DFT results

Compound; Symmetry; Case; Functional; Remark; Result
beta-TaNO; -; F_O, substituted fraction x = 1/8; PBE; -; substitution energy 0.63 eV
In₂Ga₄P₅As; Pm, #6; -; RPBE; -; "calculated widest gap near the Fermi level 1.029 eV; calculated gap between filled and empty levels 1.029 eV"
AlInN₂(11-20) slab; R3m, #160; 6.6 Å thick film; PBEsol; -; surface energy 1.57 J/m2
InGaSSe; R3m; Zn substituting for In, 1 in 7; LDA; doubtful: it includes the strain energy of another functional's geometry; substitution energy 0.60 eV
ScTaS₆; Pm, #6; -; r2SCAN+D3(BJ); -; mean spacing of the layers 8.906 Å
LuLa; -; slab cut parallel to the (11-20) plane, around 11 Å in thickness; optB88-vdW; -; work function 2.25 eV
FeTaS4; P-6m2; -; PBE+D3(BJ); -; "lattice constant a 3.238 Å; lattice constant c 11.45 Å"
GaAlAsSb(11-20) slab; R3m, #160; 4.2 Å thick film; HSE06@PBE; -; electron affinity 3.47 eV
Li2PbGeSe4; I-4; Sn substituting for Pb, 1 in 4; PBEsol; -; substitution energy 0.35 eV
In3NP2; Pm; -; r2SCAN; -; "lattice constant a 6.859 Å; lattice constant b 3.957 Å; lattice constant c 9.675 Å"
CdZnSeTe; P3m1, #156; -; HSE03; -; calculated smallest direct gap 0.545 eV
Si₃Ge₂Sn(11-20) slab; P3m1, #156; 8.1-Å-thick slab passivated with hydrogen; PBE; -; electron affinity 3.38 eV
anti-Ruddlesden-Popper Ca₄Sb₂O; I4/mmm, #139; V_O⁰, 35 atoms per supercell; vdW-DF; -; calculated gap between filled and empty levels 0.575 eV
WMoAl₁₀; P312, #149; V_Al⁰ (site 2 of 5), 36 atoms per supercell; r2SCAN; -; density of states within about 0.4 eV of the Fermi level 0.262 states/eV per atom
HfSTe; P3m1, #156; isolated sheet, 3-layer stack; PBE+D3(BJ); -; "mean distance to the nearest neighbour 2.652 Å; height between the outermost atoms 15.76 Å; mean spacing of the layers 6.262 Å"
LuAuSn; F-43m; (110) surface, 11.6 Å film; PBEsol; -; density of states within about 0.2 eV of the Fermi level 0.449 states/eV per atom
Fe₄Co(110) slab; I4/m, #87; 13.3 Å thick film; PBEsol; -; work function 4.17 eV
rammelsbergite (NiAs₂); Pnnm, #58; Pd_Ni, substituted fraction x = 1/8; PET-OMat-S (machine-learned potential); -; substitution energy -0.01 eV
Sc4ZrTi2O12; R-3; -; SevenNet-0+D3(BJ) (machine-learned potential); -; volume 11.3 Å³/atom
In3Al2PAs4; R3m; (11-20) surface, 6.3 Å film; PBE; -; calculated smallest direct gap 0.662 eV
GaAl₃PSb₃(010) slab; Cm, #8; 8.5 Å thick film; PET-MAD-S 1.6 (machine-learned potential); -; surface energy 0.63 J/m2
LiSrSbS3; P21/c; Cd substituting for Li, 1 in 4; PBE; doubtful; substitution energy 2.07 eV
marcasite FeTe₂; Pnnm, #58; -; PBE; -; calculated smallest direct gap 0.664 eV
CoNiSi₄; R-3m, #166; Ge_Si (10-fold site), substituted fraction x = 1/16; PBEsol; -; substitution energy 0.75 eV